We ran r²SCAN on the (11-20) surface of GdZnPO (space group R-3m) (9.7 Å film) and found that its net spin moment is 1.8 Bohr magnetons per atom.
We ran N12 on U4ReOsAl6 (space group P-3m1) (remark: doubtful: the cells may differ in a second way, such as a distortion that only some of them made, so their differences needn't come from the stated change) and found that its net spin moment is 0.8 Bohr magnetons per atom.